Within r²SCAN, Co5Pt4 (P4/mmm) is found to have a crystallographic density Dx of 15.15 g/cm^3, an energy relative to competing phases of 15 meV/atom, a cohesive energy of the solid of 5.27 eV per atom and a N(EF) of 0.74 per eV per atom.
Within r²SCAN, Hf₄Au₃Na₅O₁₂ (C2/m, #12) is found to have a crystallographic density Dx of 8.30 g/cm^3, an energy relative to competing phases of 39 meV/atom and a cohesive energy of the solid of 5.62 eV per atom.
orthorhombic W₃Lu₂O₁₂ was studied in HSE06, where its enthalpy of formation equals -2.69 eV per atom.
Within r2SCAN+rVV10, SnHg₂GeAs₄ (I4̄, #82) is found to have an average volume per atom of 26.5 A^3/atom.